First-principles data

hybrid DFT (HSE06) predicts that a pair made of copper incorporated on the zinc sublattice and sulfur incorporated on the oxygen sublattice (Cu_Zn–S_O) in zinc(II) oxide (in its lowest form at each charge) (remark: a charge isn't stable at this strain; not checked against measurements) has a change in formation energy at a hydrostatic volume change of +1.5% (charge +1, Fermi level at the valence band top) of -166 meV, a change in formation energy at -2% biaxial strain in the (001) plane (charge +1, Fermi level at the valence band top) of 308 meV, a change in formation energy at +2% biaxial strain in the (001) plane (charge +1, Fermi level at the valence band top) of -308 meV and a change in formation energy at -1% strain under uniaxial stress along [100] in the most favourable orientation (charge +1, Fermi level at the valence band top) of 44 meV. hybrid DFT (HSE06) predicts that a pair made of carbon incorporated on the boron sublattice and oxygen incorporated on the nitrogen sublattice (C_B–O_N) in boron nitride (F-43m) (in its lowest form at each charge) (remark: not checked against measurements) has a change in formation energy at a hydrostatic volume change of +1.5% (charge -1, Fermi level at the valence band top) of -228 meV, a change in formation energy at +2% biaxial strain in the (001) plane in the most favourable orientation (charge -1, Fermi level at the valence band top) of -876 meV, a change in formation energy at -1% strain under uniaxial stress along [110] in the most favourable orientation (charge -1, Fermi level at the valence band top) of -128 meV and a change in formation energy at +1% strain under uniaxial stress along [110] in the most favourable orientation (charge -1, Fermi level at the valence band top) of -296 meV.